Benchmark for riotintoite (Al(SO4)(OH)·3H2O)

### Density
| source | value | notes |
|---|---|---|
| expt. | 2.11 g/cm³ | riotintoite, single crystal |
| expt. | 2.129 g/cm³ | riotintoite, single crystal, calculated from cell and empirical formula, X-ray |
| r2SCAN+rVV10 | 2.23 g/cm³ | calculated |